Simulation summary

We ran rev-vdW-DF2 on the reaction CH3CH2I* → CH2CH2I* + H* on Ru(0001) precovered with 9.8 O per nm² (1.02 nm² cell) (remark: this method missed its lab check on clean surfaces' barriers; the barrier may be too high, as the path starts above the reactants' lowest state) and found that its transition-state energy relative to the adsorbed reactant is 1.23 eV and its reverse activation energy relative to the separately adsorbed products is 0.54 eV.
We ran rev-vdW-DF2 on the reaction CH2CCHC* → CH2C* + CHC* on Ir(111) precovered with 3.9 C per nm² (1.03 nm² cell) (remark: this method missed its lab check on clean surfaces' barriers; the layer rearranges into a higher form than its reference, and a lower one may exist; the search may have missed a lower arrangement of the layer) and found that its transition-state energy relative to the adsorbed reactant is 1.63 eV, its reverse activation energy relative to the separately adsorbed products is 1.01 eV and its ΔETS relative to the clean surface (gas-phase reference for both) is 1.03 eV.
We ran rev-vdW-DF2 on the reaction Rh(CH2CHCHCH2)(Cp)* → Rh(CH2CHCCH2)(Cp)* + H* on Rh(211) precovered with 7.9 O per nm² (1.78 nm² cell) (remark: this method missed its lab check on clean surfaces' barriers; the surface itself rearranges; the layer rearranges into a higher form than its reference, and a lower one may exist) and found that its transition-state energy relative to the adsorbed reactant is 1.07 eV, its ETS − E(gas-phase reactant) is -0.87 eV and its ΔETS relative to the clean surface (gas-phase reference for both) is 2.00 eV.